Calculated properties

InMgCsAs2 (010) surface in C2/m, monoclinic, d_slab = 8.8 Å by hybrid DFT (HSE06) -> valence band maximum below the vacuum level 3.97 eV